DFT results

With r2SCAN+rVV10, we obtain for the reaction P-O + H2S → P-SH + H-O of one molecule with one P-O bond in PSG with a cation fraction P/(P + Si) of 1/9 (model Si32P4O74) (at one 1.58 Å bond picked for a low transition state, with the attacked P bonded to 4 O, and the leaving O to 1 P and 1 Si at an angle of 143° to the bond, in the product) (remark: the glass is a bond-switching model) an internuclear distance r between the attacked phosphorus and the leaving oxygen of 3.44 Å, a r(P_attacked–S_molecule) of 2.07 Å, a d(S_molecule–H_transferred) of 5.43 Å and an O···H distance (leaving atom to transferred atom) of 0.97 Å.